Simulation summary

Calculations on the (11-20) facet of trigonal Zn2AuY3 [P-3m1] (12.5 Å film) with HSE12 (remark: doubtful: it includes the strain energy of another functional's geometry) yield a surface energy of 1.14 J/m².
Calculations on the (100) surface of Ti2Nb3Ru5 [C2/m] (12.9 Å film) with SevenNet-l3i5 (machine-learned potential) yield a surface energy of 1.52 J/m².
With r²SCAN, we obtain for the (11-20) facet of trigonal Zn2YBaGe2 [P-3m1] (4.2 Å film) a surface energy of 1.00 J/m².
Calculations on the (1 1 0) facet of monoclinic Al3Nb2 [C2/m] (9.7 Å film) with r²SCAN yield a surface energy of 2.35 J/m².